DFT results

compound, symmetry, theory, remark, ΔH_mix relative to YScCO (R-3m) and YGaCO (R-3m) [meV atom⁻¹]
Y2ScGaC2O2, P2/m, mBEEF, doubtful: it includes the strain energy of another functional's geometry, 38.74